Simulation summary

- Mn2SeTe in P3m1, on the lattice of Cd2SeTe: HISS C44 14.02 GPa, max. atomic spin moment m_s 4.744 μ_B, isotropic Poisson ratio (VRH) 0.307, polycrystalline longitudinal sound velocity 3.700 km s⁻¹, polycrystalline transverse sound velocity 1.951 km s⁻¹, Debye temperature Θ_D from the average sound velocity 205.4 K
- wurtzite cadmium monosulfide: PBE0 calculated smallest direct gap 2.844 eV [measured: band gap 2.42 eV (bulk)]